According to r2SCAN meta-GGA, PdRh5Sc6 (No. 71) has a calculated band gap of 0.00 eV.
At the HSE06 hybrid DFT level, Br3H2Tl (No. 15) shows a calculated band gap of 4.69 eV.
According to r2SCAN+rVV10, Cs2Li2SnCl6 (C2/m) has a calculated band gap of 3.63 eV.
According to r2SCAN meta-GGA, GaPtZn (No. 8) has a calculated band gap of 0.00 eV.